{"compound": "PbGe3Sn2S2Se4", "space_group": "Amm2", "method": "rev-vdW-DF2", "remark": "doubtful: the cell and its end members may not have kept one structure", "mixing enthalpy with respect to I4mm Pb2SnSSe2 and I4mm Ge2SnSSe2 [meV/atom]": 4.968}